Within r2SCAN, H interstitial close to the Si(111)/Si$_3$N$_4$ interface (2.4 Å into Si from interface 1, 1 Si bonds at q = +1, 1 Si bonds at q = -1) (remark: one site in one model; the same calculation in HSE06 missed its lab check) is found to have an effective correlation energy U (charge 0) of -0.54 eV.
EtSH adsorbed on bare 4H-SiC(11-20) (not dissociated, surface concentration 0.93E14 cm-2) was studied in ωB97M-V//r²SCAN+rVV10 (remark: the same calculation in r2SCAN+rVV10 missed its lab check; at best metastable, as a reacted form is lower in r2SCAN+rVV10), where its adsorption energy (negative if bound) equals -1.54 eV.
Within HSE06 ΔSCF on r²SCAN geometries, a zinc-for-titanium substitution in anatase titanium(IV) oxide (charge 0, atom: O with 1 O at 1.52 Å and 2 Ti at 1.95 to 1.99 Å, 2.6 Å from the defect) (remark: such values missed their lab check; metastable, as the same atoms form a lower defect) is found to have a core-level O 1s binding-energy shift (relative to the perfect crystal) of 2.67 eV.
Within optB88-vdW on rev-vdW-DF2 geometries, an ordered monolayer of the phosphonic acid C10H6F17O3P (R-PO(OH)2 → RPO3* + H2, R = 1H,1H,2H,2H-perfluorodecyl) on bare Rh(111) (2.68 molecules per nm², 1 per cell) (remark: this kind of calculation missed its lab check; such changes were mostly too negative; noisy by about 0.05 eV) is found to have a change in work function on coating of 1.02 eV.
A Cl atom (bonded to Al; accepting 2 H bonds from N) of intact adsorbed AlMe2Cl on (10-10) surface of AlN with one NH$_2$ group bound to each outermost aluminum atom and one hydrogen atom to each outermost nitrogen atom (adsorbed at a surface density of 1.08 × 10¹⁴ per cm²) was studied in HSE06 ΔSCF on r²SCAN+rVV10 geometries (remark: its lab check passed, but had no case like this), where its core-level Cl 2p3/2 binding energy (from the vacuum level of the adsorbate-free surface, calibrated to one measured line) equals 202.93 eV.
Within HSE06, a defect pair of a germanium-for-yttrium substitution and the oxygen vacancy in C-type yttrium sesquioxide (charge -2, spin 1/2, on the Y site with 6 O at a mean 2.28 Å, about C1 symmetry, nucleus: Y with 5 O at 2.23 to 2.29 Å, 3.24 Å from the atom with the most spin) (remark: the isotropic part lacks core polarization) is found to have an isotropic ⁸⁹Y hyperfine coupling a of -9.36 MHz and an axial ⁸⁹Y hyperfine coupling b (A∥ = a + 2b) of -1.54 MHz.
A defect pair of an aluminum-for-hafnium substitution and an aluminum-for-hafnium substitution in monoclinic hafnium(IV) oxide [P2$_1$/c, no. 14] (net spin moment: 1 μB for charge -1, 0 μB for charge -2, metastable defect configuration for charge -2) was studied in HISS (remark: one charge is never the lowest (negative U); the host also self-traps holes; such values missed their lab check), where its vertical emission energy if radiative (hole capture at charge -2) equals 0.32 eV and its vertical photoionization energy (hole release from charge -1) equals 3.96 eV.
SiH$_3$Cl/C54-TiSi$_2$(111) (Si termination, CH$_3$CH(CH$_3$)O precoverage 4.4 nm⁻²) (lateral cell area: 1.36 nm²) was studied in r²SCAN+rVV10//rev-vdW-DF2 (remark: the same calculation in rev-vdW-DF2 missed its lab check on clean surfaces; the surface itself rearranges; the layer rearranges into a lower form than its reference; an adsorbed state may be short-lived; a pose with a barely broken bond is lower; the search may have missed a lower arrangement of the layer), where its change in adsorption energy from the clean surface (positive if weaker) equals 0.07 eV.